Computed values

Ca2 Zn3 (P4/mbm, no. 127)
functional: SevenNet-0 (machine-learned potential)
remark: doubtful: it relaxed to a cell whose proportions differ from the given one's by over 8%
V/N: 24 Å³ per atom

S2 Sb1 Sc4 (Cmcm, no. 63)
functional: PET-MAD-S 1.6 (machine-learned potential)
V/N: 20 Å³ per atom

Al1 As5 Ga3 In2 P1 (R3, no. 146)
functional: DFT (LDA)
V/N: 23 Å³ per atom

Hf1 Se5 Te1 V1 Zr1 (P1, no. 1)
functional: r2SCAN+D3(BJ)
V/N: 25 Å³ per atom

Cs2 Ge2 Pb1 Te4 (C2/m, no. 12)
functional: DFT-HSE06
V/N: 38 Å³ per atom

As2 Ga3 In1 Sb2 (Cm, no. 8)
functional: PET-OMat-S (machine-learned potential)
V/N: 28 Å³ per atom

platinum(II,IV) oxide (Pm-3n, no. 223)
functional: DFT-r2SCAN
V/N: 13 Å³ per atom

Al1 Cu2 Rh2 Ti3 (Pmm2, no. 25)
functional: DFT-r2SCAN
V/N: 15 Å³ per atom

Ga4 In8 P3 Sb9 (Fmm2, no. 42)
functional: DFT-r2SCAN
V/N: 30 Å³ per atom

Co3 Fe3 Ni1 (Fmm2, no. 42)
functional: EAM (force field)
V/N: 11 Å³ per atom

Co3IrAl4 (Pmmm)
functional: DFT-r2SCAN
V/N: 12 Å³ per atom

Ca3 Co1 Mn2 P6 Ru3 (F222, no. 22)
functional: DFT-PBEsol
V/N: 15 Å³ per atom

Mg4 Pb4 S3 Se4 Te1 (P1, no. 1)
functional: DFT-PBEsol
V/N: 24 Å³ per atom

Al5 As5 In1 Sb1 (Pmm2, no. 25)
functional: DFT-r2SCAN
V/N: 25 Å³ per atom

Al1 As2 In5 P2 Sb2 (Pm, no. 6)
functional: DFT-PBEsol
V/N: 28 Å³ per atom

Co6 Ge6 V1 (P6/mmm, no. 191)
functional: DFT-PBEsol
V/N: 12 Å³ per atom

Mo7 Ta1 (R-3m, no. 166)
functional: PET-OMat-S (machine-learned potential)
V/N: 16 Å³ per atom

Ba2Ca2SbBiS (I4mm)
functional: DFT-PBEsol
V/N: 35 Å³ per atom

Al2 As5 Ga3 In1 P1 (Cm, no. 8)
functional: DFT-r2SCAN
V/N: 23 Å³ per atom

Ge3 Pd2 Si1 Ti4 (Amm2, no. 38)
functional: DFT-r2SCAN
V/N: 15 Å³ per atom

Ca1 Ga1 Li1 N2 (P2_1/c, no. 14)
functional: DFT-PBEsol
V/N: 12 Å³ per atom

Al3 Ru1 (P4_2/mnm, no. 136)
functional: SevenNet-0 (machine-learned potential)
V/N: 17 Å³ per atom

Al4 B1 In1 P6 (Cm, no. 8)
functional: DFT-r2SCAN
V/N: 20 Å³ per atom

Ag1 Sb1 Sn1 (Pbca, no. 61)
functional: DFT-PBEsol
V/N: 24 Å³ per atom